PuIr2Si2 (space group P4/nmm), 193Ir Mössbauer spectrum by r2SCAN -> average isomer shift relative to Ir metal 0.71 mm/s
CaBe2Ge2-type GdIr2Si2, 193Ir Mössbauer resonance by r2SCAN -> average isomer shift relative to Ir metal 0.70 mm/s
Y2MnIr4Si3 (space group P-4m2), 193Ir Mössbauer resonance by r2SCAN -> average isomer shift relative to Ir metal 0.80 mm/s
Hf4RuIr3 (space group I4/mmm), 193Ir Mössbauer resonance by r2SCAN -> average isomer shift relative to Ir metal 1.44 mm/s
V2FeIr9 (space group P4/mmm), 193Ir Mössbauer resonance by r2SCAN -> average isomer shift relative to Ir metal 0.61 mm/s
Ir3Te2Se4 (space group C2/m), 193Ir Mössbauer spectrum by r2SCAN -> average isomer shift relative to Ir metal -0.64 mm/s
Mg2Ir3Sn (space group P-3m1), 193Ir Mössbauer resonance by r2SCAN -> average isomer shift relative to Ir metal -0.91 mm/s
Hf4Ir5Zn (space group P4/mmm), 193Ir Mössbauer resonance by r2SCAN -> average isomer shift relative to Ir metal 0.96 mm/s
MnIr6In5 (space group Cmmm), 193Ir Mössbauer resonance by r2SCAN -> average isomer shift relative to Ir metal -1.55 mm/s
Ca2Ir4Ga3Al (space group P-4m2), 193Ir Mössbauer resonance by r2SCAN -> average isomer shift relative to Ir metal 0.60 mm/s
Ta5RhIr4 (space group P4/mmm), 193Ir Mössbauer resonance by r2SCAN -> average isomer shift relative to Ir metal 0.91 mm/s
Mn2Ir5GeB2 (space group P4/mbm), 193Ir Mössbauer resonance by r2SCAN -> average isomer shift relative to Ir metal -0.64 mm/s